Computed values

- SnInSb (11$\bar{2}$0) surface (space group No. 160), thickness t = 8.5 Å: HSE06 (remark: doubtful: it includes the strain energy of another functional's geometry) surface energy 0.35 J/m²